DFT results

an orthorhombic (Pca2_1) Hf0.5Zr0.5O2(111) ferroelectric capacitor with Ru(0001) electrodes at zero bias (6 cation planes thick, ordered alloy, hcp Ru strained to fit the film, abrupt single-domain model, polarization counted from cubic fluorite, with 1/4 O removed for each outermost cation at its top interface, at the bottom electrode) was studied in PBEsol with a finer k-mesh on r²SCAN+rVV10 geometries (remark: the same calculation in r2SCAN+rVV10 missed its lab check; includes any change in the interface's bonding), where its n-type Schottky barrier for P away from the electrode relative to P toward it equals -0.21 eV.
Within r²SCAN, one impact of a neutral 8 eV He atom on uncovered W(100) substrate (incident along the normal, on a line that passes 1.41 Å from W at the top and 1.74 Å from W at the top, slab at 0 K, at the moment of the greatest force on the projectile) (remark: not checked against measurements; one trajectory, not a mean) is found to have a potential energy relative to the slab at rest and the projectile at infinity of 6.83 eV.